Mn6RuPtN2 in P4/mmm | GGA-PBE (remark: doubtful) | net moment 1.11 μB/atom